Compound, Symmetry, Case, Theory, Result
AlGa3In4N7P, Pm, "+4.5% biaxial strain in (001), no Poisson relaxation", GFN1-xTB (tight binding), energy difference ΔE with respect to the unstrained lattice 33.28 meV per atom; mean biaxial stress (tension positive) 6.785 GPa
Al2SeS, -, sheet, DFT-PBE, harmonic mean of the directional hole effective masses 2.427 m₀